PBEsol gives MnP-type zirconium monotelluride [#62] (pressurized to 1 GPa) an average DOS within approximately ±0.2 eV of the Fermi level of 0.405 states/eV per atom. WC predicts that Cu2HgGeSeTe3 [#8] ((001)-plane biaxial strain: +1.2%) has an average DOS within approximately ±0.2 eV of the Fermi level of 0.065 states/eV per atom. HSE06 gives LuBiC3N6 [#146] ((0001)-plane biaxial strain: -1%) a computed direct band gap of 3.999 eV, an energy difference ΔE with respect to the unstrained lattice of 1.115 meV per atom and an avg. in-plane stress (+ = tension) of -0.870 GPa. rev-vdW-DF2 predicts that HfTiS2Se2 [P2/m] has a K0 of 37 GPa.